DFT results

At the PBE+D3(BJ) level, W3MoS8 (space group Cm) shows a mean atomic volume of 17.3 A^3/atom.
At the PBE level, a neutral Zn vacancy in Mg3ZnO4 (space group R-3m) (32-atom cell, from the pure elements) shows a defect formation enthalpy ΔHf of 5.17 eV.
According to r²SCAN+SOC, hexagonal ordered Ta0.5Nb0.5C (space group P-6m2, hexagonal) has an electronic density of states near the Fermi level (within about 0.4 eV) of 0.679 states/eV per atom.
According to LDA, a (10-10) slab of hexagonal InAlS3 (space group P63/mmc, hexagonal) (6.8 Å thick film) has a surface energy σ of 0.36 J/m^2.
According to RPBE, a freestanding sheet of ordered HfSTe0.75Se0.25 (remark: doubtful: it includes the strain energy of another functional's geometry) has an E_mix (reference: HfSSe and HfSTe sheets of the same type) of -0.135 meV/atom.
According to PBE, a (10-10) slab of rhombohedral BaCP2 (space group R-3m, rhombohedral) (7.5 Å thick film) (remark: doubtful: it includes the strain energy of another functional's geometry) has a surface energy σ of 0.17 J/m^2.
According to RPBE, a neutral missing Y atom (VY) in hexagonal YGa2 (space group P6/mmm, hexagonal) (periodic cell with 24 atoms) has an electronic density of states near the Fermi level (within about 0.4 eV) of 0.472 states/eV per atom.
According to PET-MAD-S 1.6 (machine-learned potential), monoclinic Hf2ZrN2 (space group P2/m, monoclinic) has a K0 of 174 GPa.
According to PBE+U, the (110) surface of beta-Mn2V2O7 (space group C2/m) (15.3 Å film) (remark: doubtful: it includes the strain energy of another functional's geometry) has a surface energy σ of 0.50 J/m^2.
At the r²SCAN+SOC level, a (010) slab of orthorhombic ordered WGe0.5Si1.5 (space group Cmmm, orthorhombic) (7.9 Å thick film) (remark: doubtful: it includes the strain energy of another functional's geometry) shows a surface energy σ of 2.22 J/m^2.
At the PBE level, a substitutional N impurity at the O site (NO) in tetragonal MnO2 (space group P42nm, tetragonal) (site fraction 1/24) shows a ΔE_sub of 3.44 eV.
According to PBEsol, a substitutional Ga impurity at the Si site (GaSi) in α-quartz SiO2 (space group P3121, trigonal) (site fraction 1/9) has a net spin magnetization integrated over the cell of 1 μ_B and a largest atomic spin magnetic moment of 0.146 μ_B.